DFT results

| Compound | Symmetry | System | Theory | Result |
|---|---|---|---|---|
| cubic Al2U | Fd-3m | - | HSE06 hybrid DFT | average DOS within approximately ±0.2 eV of the Fermi level 0.333 states/eV per atom; near-E_F spin polarization -24.89 %; largest on-site spin moment 2.574 Bohr magnetons |
| tetragonal GaIr2W | P4/mmm | - | DFT (PBEsol) | single-crystal elastic constant C13 212.9 GPa; single-crystal elastic constant C33 368.2 GPa; single-crystal elastic constant C44 127.9 GPa; Hill-averaged Poisson ratio 0.301; longitudinal sound velocity v_l (polycrystalline) 5.016 km/s; polycrystalline shear wave velocity 2.674 km/s |
| tetragonal Cu4Pd5 | I4/mmm | +1% (100) biaxial strain | PET-MAD-S 1.6 (machine-learned potential) | ΔE vs. the undeformed cell 1.844 meV/atom; average in-plane stress (tensile positive) 2.180 GPa |
| trigonal Bi2TiHf3As2 | P-3m1 | 0% unlike-species pairs, P-3m1 ordering | vdW-DF-cx | average DOS within approximately ±0.4 eV of the Fermi level 0.374 states/eV per atom |